Computed values

crystal, space group, functional, imaginary dielectric function ε2 (interband only) at 0.5 eV, imaginary dielectric function ε2 (interband only) at 0.75 eV, imaginary dielectric function ε2 (interband only) at 1 eV, imaginary dielectric function ε2 (interband only) at 1.25 eV, imaginary dielectric function ε2 (interband only) at 1.5 eV, imaginary dielectric function ε2 (interband only) at 2 eV
RhPdPtSb, P4/nmm, r²SCAN, 50, 39, 31, 28, 27, 19